CaLaFeMoO6 [#7] was studied in r2SCAN+U, where its magnetisation μ0M equals 0.29 T.

Within DFT (r2SCAN), ZrMn6Ga2Sn4 [#191] is found to have a ΔHf of -0.2 eV atom⁻¹.

Within r2SCAN + SOC, AgInP2O7 (silver indium diphosphate) [#14] is found to have a SOC-induced valence-band spin splitting of 0.00 meV, a spin-splitting parameter α of the valence band of 0.00 eV Å, a spin-orbit-induced spin splitting in the conduction band of 0.00 meV and a spin-splitting parameter α of the conduction band of 0.00 eV Å.

Within r2SCAN shifted to the HSE06 gap, Bi3In5S12 [#12] is found to have a refractive index n (λ → ∞) of 2.94, a high-frequency dielectric constant of 8.66, an index of refraction n for 589 nm light of 3.32, an optical birefringence (λ → ∞) of 0.073, a double refraction for 589 nm light of 0.116 and an energy at which direct absorption first reaches 1 per micrometre of 2.40 eV.

Within DFT (r2SCAN), Sc8AsP3Te4 [#166] is found to have a calculated band gap of 0.0 eV.

Within DFT (r2SCAN), Ba2MgAl3Ge4 [#115] is found to have a mean atomic volume of 23 Å³/atom.

Within DFT (r2SCAN), La3Co4 [#71] is found to have a K0 of 59 GPa.

Within DFT (r2SCAN), Ni2PtZn [#139] is found to have a 3d-projected local density of states at the Fermi level per eV per nickel atom of 1.23, a 5d-projected local density of states at the Fermi level per eV per platinum atom of 0.70 and a 3d-projected local density of states at the Fermi level per eV per zinc atom of 0.015.

Within r2SCAN+rVV10, K2NdYS4 [#10] is found to have an effective hole mass parallel to b of 0.66 m_e, a hole mass along the a-axis of 0.66 m_e and an effective mass of holes along c* of 3.4 m_e.

Within r2SCAN+rVV10, La3SnTe2 [#71] is found to have an intraband plasma frequency of 3.20 eV, an RMS Fermi velocity of 6.07 ×10⁵ m/s, a ρ0λ product of 29.6 ×10⁻¹⁶ Ω m², a minimum plasma frequency of 2.98 eV, a maximum plasma energy ħω_p of 3.37 eV and a best-axis ρλ of 27.2 ×10⁻¹⁶ Ω m².

La4CoCu [#11] was studied in DFT (r2SCAN), where its dNN(La–Co) equals 2.44 angstrom and its dNN(La–Cu) equals 2.91 angstrom.

Y2NiAl8 [P4/mmm] was studied in DFT (r2SCAN), where its reflectivity at 450 nm equals 59 %, its reflectivity at 550 nm equals 57 %, its reflectivity at 633 nm equals 55 % and its reflectivity at 650 nm equals 55 %.

Within r2SCAN+rVV10, RbAg2YCl6 [R3] is found to have a conduction-band effective mass of 0.44 m_e.

Within DFT (r2SCAN), CaYRh2As2 [#164] is found to have an ε2^inter(0.5 eV) of 30, an ε2^inter(0.75 eV) of 15, an ε2^inter(1 eV) of 26, an ε2^inter(1.25 eV) of 15, an ε2^inter(1.5 eV) of 9.0 and an ε2^inter(2 eV) of 7.7.

Hf6Co2Pt [#71] was studied in DFT (r2SCAN), where its net spin moment equals 0.0 μ_B/atom.

TiAuGa2 [Cmcm] was studied in DFT (r2SCAN), where its Vzz(Ti) equals -4.22 ×10²¹ V/m², its Ti quadrupolar asymmetry parameter ηQ equals 0.27, its absolute value of eQV_zz/h at the titanium nucleus equals 25.2 MHz, its highest nuclear quadrupole resonance frequency of titanium equals 5.37 MHz, its Vzz(Ga) equals -4.81 ×10²¹ V/m² and its Ga quadrupolar asymmetry parameter ηQ equals 0.52.